DFT results

r²SCAN run on W in Im-3m, in shear on (112) along [11-1], other stresses relaxed finished: distance between the W-W neighbours that the load stretches most (at 17.5% shear strain) = 2.991 Å, distance between the W-W neighbours that the load stretches most (at 21% shear strain) = 3.046 Å, distance between the W-W neighbours that the load stretches most (at 24.5% shear strain) = 3.100 Å, distance between the W-W neighbours that the load stretches most (at 28% shear strain) = 3.156 Å